Calculated properties

| Formula | Symmetry | Method | Remark | Calculated band gap [eV] | experimental value |
|---|---|---|---|---|---|
| CdCN2 | R-3m | DD-RSH-CAM with spin-orbit coupling | - | 4.57 | - |
| HgMo3Se6 | P-6m2 | HSE06 with spin-orbit coupling | - | 0.68 | - |
| Li5PdSe | P4/mmm | r²SCAN | - | 0.00 | - |
| Zn4TeCl6 | P6_3mc | HSE | - | 4.61 | - |
| CsYZr2O6 | Cm | r²SCAN | - | 5.00 | - |
| SnClF | Pnma | HSE | - | 3.85 | - |
| kesterite Na2ZnSnS4 | - | G0W0 with spin-orbit coupling | - | 3.72 | band gap = 3.1 eV (tetragonal) |
| KSrBr3 | R-3 | HSE | - | 5.81 | - |
| Al2Si2O7 | P-31m | HSE | - | 7.79 | - |
| Cs2Rb2(N3)3Br | Pn-3 | HSE | - | 5.00 | - |
| BaHoNi2O6 | R3 | r²SCAN | 4f levels left out | 0.00 | - |
| Sr2YSbO6 | R-3 | HSE | - | 5.73 | - |
| RbBe2F5 | P321 | r²SCAN | - | 7.94 | - |
| TaO2Br | Cmcm | HSE06+D3 | - | 2.80 | - |
| K2Zr3OF12 | R-3m | HSE | - | 7.66 | - |
| hexagonal Rb2GeF6 | P6_3mc | HSE | - | 8.73 | - |